Calculated properties

r2SCAN+rVV10 run on RbLuTe2 in P6_3/mmc finished: me* (∥ ab) = 0.41 m₀, electron effective mass me* along the c direction = 0.66 m₀
r²SCAN run on Na2Yb2B2TeO10 in P21/c finished: B/G ratio = 2.20, longitudinal sound velocity vL = 5.53 km/s, speed of sound (transverse waves) = 2.94 km/s, Debye-averaged speed of sound = 3.29 km/s, ΘD = 431 K, glass limit of κ_lat = 1.2 W/m·K
r2SCAN+U run on MnNbO4 in P2/c (remark: elastically unstable) finished: C44 = 4.5 GPa, C55 = 113 GPa, C66 = -77.7 GPa, C15 = 23.1 GPa, C25 = 16.8 GPa, C35 = 60.4 GPa
r²SCAN run on BaCu2 in P6/mmm finished: shear modulus μ = 20.9 GPa, elastic modulus = 53.9 GPa, Poisson ratio = 0.29, volumetric mass density = 5.96 g/cm^3, bulk modulus = 42.8 GPa, universal anisotropic index = 0.06
r²SCAN run on Ag5Au7 in C2/m finished: Ag 4d orbital occupancy per atom = 9.9, barycentre of the filled part of the Ag 4d band referenced to the Fermi energy = -4.63 eV, Au 5d orbital occupancy per atom = 9.8, barycentre of the filled part of the Au 5d band referenced to the Fermi energy = -4.29 eV
r²SCAN run on BaZnBe2(BO3)2F2 in P-3 finished: Ba 5p orbital occupancy per atom = 5.9, band center ε_5p − E_VBM of occupied Ba states = -10.24 eV, Zn 3d orbital occupancy per atom = 10, band center ε_3d − E_VBM of occupied Zn states = -3.56 eV, B 2p orbital occupancy per atom = 1.1, band center ε_2p − E_VBM of occupied B states = -4.46 eV
r2SCAN+rVV10 shifted to the HSE06 gap run on CaNpBr6 in C2/m finished: absorption threshold for vertical transitions at α = 1 μm⁻¹ = 3.42 eV, calculated absorption onset relative to the band gap = 0.48 eV, absorption threshold for vertical transitions at α = 10 μm⁻¹ = 3.53 eV, linear absorption coefficient (direct transitions, 589 nm) = 0.00 per μm, photovoltaic efficiency limit of a 0.5 μm film from direct optical transitions = 2.6 %
r²SCAN run on FePd5P in P4/mmm finished: B0 = 184 GPa
r²SCAN run on Ca3Ce2PaP6 in C2/m finished: on-site magnetic moment m_Ce = 0.57 Bohr magnetons
r²SCAN run on CsTlPbF6 in P312 finished: splitting of the top two valence bands = 1.26 eV
r²SCAN run on YAu2Al in P6_3/mmc finished: (ρλ)_max (worst transport axis) = 20.4 ×10⁻¹⁶ Ω m²
r²SCAN run on CaMgAgGe2 in I-4m2 finished: size of the Mg NMR quadrupolar coupling CQ = 4.03 MHz, max. NQR freq. (Mg) = 1.21 MHz, principal EFG component Vzz at the Ag site = -3.94 ×10²¹ V/m², Ag-site field-gradient asymmetry parameter = 0.00, principal EFG component Vzz at the Ge site = -6.53 ×10²¹ V/m², Ge-site field-gradient asymmetry parameter = 0.41